r2SCAN predicts that Sc2AgZn3 (space group Pmm2, No. 25) has an EFG Vzz (Ag) of 14.0 ×10²¹ V/m² and an Ag quadrupolar asymmetry parameter ηQ of 0.17.
r2SCAN+U gives BaMn2TiSi2O10 (space group P21/m, No. 11) an EFG Vzz (Ba) of -9.67 ×10²¹ V/m², a Ba quadrupolar asymmetry parameter ηQ of 0.38, an unsigned quadrupole coupling constant (QCC) of Ba of 55.2 MHz, a highest-frequency Ba NQR line of 28.3 MHz, an EFG Vzz (Ti) of 4.52 ×10²¹ V/m² and a Ti quadrupolar asymmetry parameter ηQ of 0.22.
r2SCAN predicts that Li2CuCl3 (space group Imm2) has an EFG Vzz (Li) of 0.005 ×10²¹ V/m², a Li quadrupolar asymmetry parameter ηQ of 0.24, an unsigned quadrupole coupling constant (QCC) of Li of 0.0052 MHz, a highest-frequency Li NQR line of 0.0026 MHz, an EFG Vzz (Cu) of 0.28 ×10²¹ V/m² and a Cu quadrupolar asymmetry parameter ηQ of 0.61.
r2SCAN predicts that YScAu4 (space group P4/mmm, No. 123) has an EFG Vzz (Sc) of -0.64 ×10²¹ V/m², a Sc quadrupolar asymmetry parameter ηQ of 0.00, an unsigned quadrupole coupling constant (QCC) of Sc of 3.43 MHz and a highest-frequency Sc NQR line of 0.735 MHz.
r2SCAN predicts that YAg4Au (space group F-43m, No. 216) has an EFG Vzz (Y) of 0.00 ×10²¹ V/m², an EFG Vzz (Ag) of -7.40 ×10²¹ V/m², an Ag quadrupolar asymmetry parameter ηQ of 0.00 and an EFG Vzz (Au) of 0.00 ×10²¹ V/m².
r2SCAN gives V2Zn (space group Fmmm) an EFG Vzz (V) of 2.38 ×10²¹ V/m², a V quadrupolar asymmetry parameter ηQ of 0.86, an unsigned quadrupole coupling constant (QCC) of V of 3.00 MHz, a highest-frequency V NQR line of 0.590 MHz, an EFG Vzz (Zn) of -5.25 ×10²¹ V/m² and a Zn quadrupolar asymmetry parameter ηQ of 0.75.
r2SCAN+rVV10 predicts that Na3PuSb2Te6 (space group C2/m, No. 12) has an EFG Vzz (Sb) of -1.40 ×10²¹ V/m², a Sb quadrupolar asymmetry parameter ηQ of 0.32, an unsigned quadrupole coupling constant (QCC) of Sb of 18.4 MHz and a highest-frequency Sb NQR line of 5.42 MHz.
r2SCAN+rVV10 predicts that Cu2ZrSe3 (space group P21/m, No. 11) has an EFG Vzz (Zr) of 2.90 ×10²¹ V/m², a Zr quadrupolar asymmetry parameter ηQ of 0.33, an unsigned quadrupole coupling constant (QCC) of Zr of 12.3 MHz and a highest-frequency Zr NQR line of 3.62 MHz.
r2SCAN predicts that NbCuAl (space group I4mm, No. 107) has an EFG Vzz (Nb) of 4.59 ×10²¹ V/m², a Nb quadrupolar asymmetry parameter ηQ of 0.00, an unsigned quadrupole coupling constant (QCC) of Nb of 35.5 MHz, a highest-frequency Nb NQR line of 5.92 MHz, an EFG Vzz (Cu) of -1.35 ×10²¹ V/m² and a Cu quadrupolar asymmetry parameter ηQ of 0.00.
r2SCAN predicts that HfNb2C2 (space group Immm, No. 71) has an EFG Vzz (Hf) of 34.1 ×10²¹ V/m², a Hf quadrupolar asymmetry parameter ηQ of 0.07, an unsigned quadrupole coupling constant (QCC) of Hf of 2782 MHz, a highest-frequency Hf NQR line of 596 MHz, an EFG Vzz (Nb) of -11.4 ×10²¹ V/m² and a Nb quadrupolar asymmetry parameter ηQ of 0.37.
r2SCAN+U predicts that Ba2LaCr2TaO8 (space group P4/mmm, No. 123) has an EFG Vzz (Ta) of -26.3 ×10²¹ V/m², a Ta quadrupolar asymmetry parameter ηQ of 0.00, an unsigned quadrupole coupling constant (QCC) of Ta of 2013 MHz and a highest-frequency Ta NQR line of 431 MHz.
r2SCAN predicts that Hf3VFe8 (space group R3m, No. 160) has an EFG Vzz (V) of -0.09 ×10²¹ V/m², a V quadrupolar asymmetry parameter ηQ of 0.00, an unsigned quadrupole coupling constant (QCC) of V of 0.114 MHz and a highest-frequency V NQR line of 0.024 MHz.
r2SCAN+rVV10 gives Rb4Pu3HfSe8 (space group R-3m, No. 166) an EFG Vzz (Hf) of -0.76 ×10²¹ V/m², a Hf quadrupolar asymmetry parameter ηQ of 0.00, an unsigned quadrupole coupling constant (QCC) of Hf of 62.2 MHz and a highest-frequency Hf NQR line of 13.3 MHz.
r2SCAN predicts that Sr6PdPt (space group R-3) has an EFG Vzz (Sr) of -6.26 ×10²¹ V/m², a Sr quadrupolar asymmetry parameter ηQ of 0.24, an unsigned quadrupole coupling constant (QCC) of Sr of 46.2 MHz, a highest-frequency Sr NQR line of 7.66 MHz, an EFG Vzz (Pd) of 1.32 ×10²¹ V/m² and a Pd quadrupolar asymmetry parameter ηQ of 0.00.
r2SCAN gives EuAg5 (space group P6/mmm) an EFG Vzz (Eu) of 8.78 ×10²¹ V/m², a Eu quadrupolar asymmetry parameter ηQ of 0.00, an unsigned quadrupole coupling constant (QCC) of Eu of 192 MHz and a highest-frequency Eu NQR line of 57.5 MHz.
r2SCAN+U+rVV10 predicts that CsMgCo2Br8 (space group P-1, No. 2) has an EFG Vzz (Cs) of -1.63 ×10²¹ V/m², a Cs quadrupolar asymmetry parameter ηQ of 0.45, an unsigned quadrupole coupling constant (QCC) of Cs of 0.135 MHz, a highest-frequency Cs NQR line of 0.028 MHz, an EFG Vzz (Mg) of -0.07 ×10²¹ V/m² and a Mg quadrupolar asymmetry parameter ηQ of 0.56.
r2SCAN predicts that Mg4Zn3 (space group P63/m) has an EFG Vzz (Zn) of 2.26 ×10²¹ V/m², a Zn quadrupolar asymmetry parameter ηQ of 0.27, an unsigned quadrupole coupling constant (QCC) of Zn of 6.66 MHz and a highest-frequency Zn NQR line of 1.97 MHz.
r2SCAN predicts that Ta2Ni (space group Fmmm, No. 69) has an EFG Vzz (Ta) of 5.80 ×10²¹ V/m², a Ta quadrupolar asymmetry parameter ηQ of 0.81, an unsigned quadrupole coupling constant (QCC) of Ta of 444 MHz, a highest-frequency Ta NQR line of 88.5 MHz, an EFG Vzz (Ni) of -3.17 ×10²¹ V/m² and a Ni quadrupolar asymmetry parameter ηQ of 0.33.
r2SCAN+rVV10 predicts that Cs2BiGaBr6 (space group I4/m, No. 87) has an EFG Vzz (Cs) of -1.47 ×10²¹ V/m², a Cs quadrupolar asymmetry parameter ηQ of 0.00, an unsigned quadrupole coupling constant (QCC) of Cs of 0.122 MHz, a highest-frequency Cs NQR line of 0.026 MHz, an EFG Vzz (Bi) of -0.39 ×10²¹ V/m² and a Bi quadrupolar asymmetry parameter ηQ of 0.00.
r2SCAN gives Li2AgSn2 (space group I41/amd, No. 141) an EFG Vzz (Li) of 0.03 ×10²¹ V/m², an EFG Vzz (Ag) of -1.25 ×10²¹ V/m², an Ag quadrupolar asymmetry parameter ηQ of 0.00, an EFG Vzz (Sn) of 8.66 ×10²¹ V/m² and a Sn quadrupolar asymmetry parameter ηQ of 0.65.
r2SCAN gives ZrWRh6 (space group P4/mmm, No. 123) an EFG Vzz (Zr) of -0.72 ×10²¹ V/m², a Zr quadrupolar asymmetry parameter ηQ of 0.00, an unsigned quadrupole coupling constant (QCC) of Zr of 3.05 MHz, a highest-frequency Zr NQR line of 0.915 MHz, an EFG Vzz (W) of 2.35 ×10²¹ V/m² and a W quadrupolar asymmetry parameter ηQ of 0.00.
r2SCAN predicts that LaCuAl3 (space group I4mm, No. 107) has an EFG Vzz (La) of 6.11 ×10²¹ V/m², a La quadrupolar asymmetry parameter ηQ of 0.00, an unsigned quadrupole coupling constant (QCC) of La of 30.4 MHz, a highest-frequency La NQR line of 6.52 MHz, an EFG Vzz (Cu) of 0.47 ×10²¹ V/m² and a Cu quadrupolar asymmetry parameter ηQ of 0.00.
r2SCAN gives HfAgB (space group P-3m1, No. 164) an EFG Vzz (B) of -0.14 ×10²¹ V/m², a B quadrupolar asymmetry parameter ηQ of 0.00, an unsigned quadrupole coupling constant (QCC) of B of 0.137 MHz and a highest-frequency B NQR line of 0.068 MHz.
r2SCAN+rVV10 predicts that CdUBr6 (space group C2/m, No. 12) has an EFG Vzz (Cd) of -2.18 ×10²¹ V/m² and a Cd quadrupolar asymmetry parameter ηQ of 0.39.